Calculated properties

When Al3As2Sb (No. 8) (+2% biaxial strain parallel to (001)) is calculated with r2SCAN, the unit cell dimension a is 13.96 angstrom, the lattice constant b is 4.218 angstrom, the lattice parameter c is 11.52 angstrom, the mass density is 3.819 g/cm³, the average distance from each atom to its closest neighbor is 2.510 angstrom and the minimum distance from Sb to its nearest neighbors is 2.645 angstrom.